titanium-doped HfO₂, antipolar orthorhombic phase (Pbca), dopant concentration 6.25% of cation sites (clamped to the polar phase's (111) plane at +1% biaxial strain, in its own lowest orientation, one quasi-random Hf30Ti2O64 cell) was studied in r2SCAN+rVV10, where its average volume per cation equals 33.06 Å3 and its σ∥ (mean in-plane stress, tensile positive) equals 5.3 GPa.

Nb-substituted orthorhombic Pca2_1 Hf₀.₅Zr₀.₅O₂ (Nb on 12.5% of cation sites) compensated by vacancies on 3.12% of cation sites (stress-free, one quasi-random Zr14Hf13Nb4O64 cell, uniform polarization reversal with the polar and spacer layers swapping roles) was studied in r2SCAN+rVV10 (remark: the band's highest image may be no saddle), where its average volume per cation in the transition-state structure equals 33.76 Å3 and its calculated bandgap (at the transition state) equals 3.5 eV.

Within r2SCAN+rVV10, Lu- and Ta-codoped o-ZrO₂ (Pca2₁), Lu at 3.12% and Ta at 3.12% of the cation sublattice (stress-free, one quasi-random Zr30LuTaO64 cell, uniform polarization reversal with the polar and spacer layers swapping roles) (remark: the band's highest image may be no saddle; another path to the same state is lower) is found to have an average volume per cation in the transition-state structure of 36.88 Å3 and a calculated bandgap (at the transition state) of 4.7 eV.

Y- and Nb-codoped o-Hf₀.₅Zr₀.₅O₂ (Pca2₁), Y at 12.5% and Nb at 12.5% of the cation sublattice (stress-free, one quasi-random Hf12Zr12Y4Nb4O64 cell, uniform polarization reversal with the polar and spacer layers swapping roles) was studied in r2SCAN+rVV10 (remark: another path to the same state is lower), where its average volume per cation in the transition-state structure equals 36.16 Å3 and its calculated bandgap (at the transition state) equals 4.0 eV.

Within r2SCAN+rVV10, Ca-Ge co-doped wurtzite AlN with 8.33% Ca and 8.33% Ge on the cation sites (stress-free, one quasi-random Al40Ca4Ge4N48 cell) is found to have an average volume per cation of 21.83 Å3, a ratio of lattice constants c/a of 1.603 and a u_avg (wurtzite internal parameter) of 0.3815.

Hf₀.₅Zr₀.₅O₂ (Pca2₁) doped with Ti at 6.25% of the cation sublattice ((001) film at -1% biaxial strain, one quasi-random Hf15Zr15Ti2O64 cell, uniform polarization reversal with the polar and spacer layers swapping roles) was studied in r2SCAN+rVV10, where its average volume per cation in the transition-state structure equals 32.80 Å3 and its calculated bandgap (at the transition state) equals 3.5 eV.

indium-doped wurtzite GaN (33.3% of cation sites) ((0001) film at 0% biaxial strain, one quasi-random Ga32In16N48 cell, lowest unconstrained path found for polarization reversal in 48 formula units) was studied in r2SCAN+rVV10, where its average volume per cation in the transition-state structure equals 25.60 Å3, its c/a ratio at the transition state equals 1.652 and its calculated bandgap (at the transition state) equals 1.3 eV.

Zn/Hf co-doped zinc-blende GaN (8.33% Zn and 8.33% Hf, as fractions of cation sites) (stress-free, one quasi-random Ga40Zn4Hf4N48 cell) was studied in r2SCAN+rVV10, where its average volume per cation equals 23.30 Å3.

ZrO₂ + 6.25 at.% Sc (cation basis), orthorhombic Pbca, antipolar, with 1.56% of O sites empty to balance the dopant charge (clamped to the polar phase's (111) plane at +2% biaxial strain, in its own lowest orientation, one quasi-random Zr30Sc2O63 cell) was studied in r2SCAN+rVV10, where its average volume per cation equals 34.50 Å3 and its σ∥ (mean in-plane stress, tensile positive) equals 7.3 GPa.

Within r2SCAN+rVV10, Pca2₁ Hf₀.₅Zr₀.₅O₂ with 6.25% La on cation sites, compensated by vacancies on 1.56% of O sites ((111) film at +3% biaxial strain, one quasi-random Hf15Zr15La2O63 cell) is found to have an average volume per cation of 35.27 Å3, a mean polar shift of the anions from ideal fluorite positions of 0.233 Å and a σ∥ (mean in-plane stress, tensile positive) of 7.8 GPa.

boron-doped wurtzite AlN (4.17% of cation sites) ((0001) film at -2% biaxial strain, one quasi-random Al46B2N48 cell, uniform polarization reversal through the layered hexagonal structure) was studied in r2SCAN+rVV10, where its average volume per cation in the transition-state structure equals 18.35 Å3, its c/a ratio at the transition state equals 1.537 and its calculated bandgap (at the transition state) equals 4.4 eV.

Within r2SCAN+rVV10, antipolar orthorhombic (Pbca) HfO2 with Gd on 3.12% of the cation sites and Nb on 3.12% of the cation sites (stress-free, one quasi-random Hf30GdNbO64 cell) is found to have an average volume per cation of 33.02 Å3.